Task: estimate the r2SCAN meta-GGA result for In2CaSr2As4 (space group C2/m) (remark: doubtful: the cell and its end members may not have kept one structure).
Answer: enthalpy of mixing ΔH_mix from the C2/m end members Sr3In2As4 and Ca3In2As4 -4.041 meV/atom